Computed values

| crystal | space group | system | method | computed band gap [eV] |
|---|---|---|---|---|
| HfSnO₄ | P3̄m1, trigonal | -1% biaxial strain in the (0001) plane | GLLB-SC | 4.6 |
| TiSiO₄ (titanium orthosilicate) | F4̄3m, cubic | - | HSE03 | 5.4 |